Calculated properties

| compound | symmetry | system | method | remark | binding energy of interstitial S to the vacancy (positive if they attract, without zero-point energy) [eV] | binding energy of interstitial S to the vacancy (positive if they attract, with zero-point energy) [eV] |
|---|---|---|---|---|---|---|
| MoN | Pnma | S trapped at a vacancy of N, S next to 6 Mo and 6 N | r2SCAN | not checked against measurements; the small cell strains the interstitial, raising its energy | 4.33 | 4.33 |